Ca2CrSbO6 (C2/m)
functional: r2SCAN
me*: 1.04 m_0